Within r²SCAN, RuAsP in No. 10 (at T = 600 K) is found to have a third- to second-order force ratio F$_3$/F$_2$ in percent at classical thermal displacements of 16, a percentage contribution of four-phonon processes to the scattering of heat-carrying phonons of 6 and a coherence contribution to lattice thermal conductivity in percent of 1.
Within r2SCAN+rVV10, ordered MgTe$_{0.8}$S$_{0.2}$ in No. 156 (at T = 300 K) is found to have a third- to second-order force ratio F$_3$/F$_2$ in percent at classical thermal displacements of 23, a percentage contribution of four-phonon processes to the scattering of heat-carrying phonons of 16 and a coherence contribution to lattice thermal conductivity in percent of 2.
Mg2Co3O8 in P-1 (at 600 K) was studied in r2SCAN+U, where its third- to second-order force ratio F$_3$/F$_2$ in percent at classical thermal displacements equals 20, its percentage contribution of four-phonon processes to the scattering of heat-carrying phonons equals 9 and its coherence contribution to lattice thermal conductivity in percent equals 7.
Within r²SCAN, Ir$_3$Si$_4$ in No. 62 (at T = 300 K) is found to have a third- to second-order force ratio F$_3$/F$_2$ in percent at classical thermal displacements of 14, a percentage contribution of four-phonon processes to the scattering of heat-carrying phonons of 4 and a coherence contribution to lattice thermal conductivity in percent of 3.
MnZnTe$_2$ in No. 160 (at T = 300 K) was studied in r2SCAN+rVV10, where its third- to second-order force ratio F$_3$/F$_2$ in percent at classical thermal displacements equals 23, its percentage contribution of four-phonon processes to the scattering of heat-carrying phonons equals 28 and its coherence contribution to lattice thermal conductivity in percent equals 1.
Be$_2$RbPH$_2$ in No. 63 (at T = 600 K) was studied in r²SCAN, where its third- to second-order force ratio F$_3$/F$_2$ in percent at classical thermal displacements equals 28, its percentage contribution of four-phonon processes to the scattering of heat-carrying phonons equals 19 and its coherence contribution to lattice thermal conductivity in percent equals 8.
AgInS2 in Pna21 (at 300 K) was studied in r²SCAN, where its third- to second-order force ratio F$_3$/F$_2$ in percent at classical thermal displacements equals 24, its percentage contribution of four-phonon processes to the scattering of heat-carrying phonons equals 33 and its coherence contribution to lattice thermal conductivity in percent equals 11.
GaSiAsS in P3m1 (at 600 K) was studied in r2SCAN+rVV10, where its third- to second-order force ratio F$_3$/F$_2$ in percent at classical thermal displacements equals 22, its percentage contribution of four-phonon processes to the scattering of heat-carrying phonons equals 17 and its coherence contribution to lattice thermal conductivity in percent equals 0.00.
Within r²SCAN, GaIrRuTi in No. 216 (at T = 300 K) is found to have a third- to second-order force ratio F$_3$/F$_2$ in percent at classical thermal displacements of 11, a percentage contribution of four-phonon processes to the scattering of heat-carrying phonons of 5 and a coherence contribution to lattice thermal conductivity in percent of 0.00.
Within r²SCAN, gadolinium oxyorthosilicate in No. 14 (at T = 600 K) is found to have a third- to second-order force ratio F$_3$/F$_2$ in percent at classical thermal displacements of 19, a percentage contribution of four-phonon processes to the scattering of heat-carrying phonons of 28 and a coherence contribution to lattice thermal conductivity in percent of 56.
lime (CaO) (at T = 300 K) was studied in r²SCAN, where its third- to second-order force ratio F$_3$/F$_2$ in percent at classical thermal displacements equals 14, its percentage contribution of four-phonon processes to the scattering of heat-carrying phonons equals 10 and its coherence contribution to lattice thermal conductivity in percent equals 1.
GaY$_3$O$_6$ in No. 36 (at T = 600 K) was studied in r²SCAN, where its third- to second-order force ratio F$_3$/F$_2$ in percent at classical thermal displacements equals 22, its percentage contribution of four-phonon processes to the scattering of heat-carrying phonons equals 10 and its coherence contribution to lattice thermal conductivity in percent equals 22.
WZn$_2$MgO$_6$ in No. 146 (at T = 300 K) was studied in r²SCAN, where its third- to second-order force ratio F$_3$/F$_2$ in percent at classical thermal displacements equals 16, its percentage contribution of four-phonon processes to the scattering of heat-carrying phonons equals 17 and its coherence contribution to lattice thermal conductivity in percent equals 17.
Mg2CrV3O8 in R-3 (at 600 K) was studied in r2SCAN+U, where its third- to second-order force ratio F$_3$/F$_2$ in percent at classical thermal displacements equals 22, its percentage contribution of four-phonon processes to the scattering of heat-carrying phonons equals 5 and its coherence contribution to lattice thermal conductivity in percent equals 5.
Within r²SCAN, ScNbSi2O8 in I-4m2 (at 300 K) is found to have a third- to second-order force ratio F$_3$/F$_2$ in percent at classical thermal displacements of 12, a percentage contribution of four-phonon processes to the scattering of heat-carrying phonons of 4 and a coherence contribution to lattice thermal conductivity in percent of 3.
TlCrP2O7 in P21/c (at 600 K) was studied in r2SCAN+U, where its third- to second-order force ratio F$_3$/F$_2$ in percent at classical thermal displacements equals 18, its percentage contribution of four-phonon processes to the scattering of heat-carrying phonons equals 26 and its coherence contribution to lattice thermal conductivity in percent equals 58.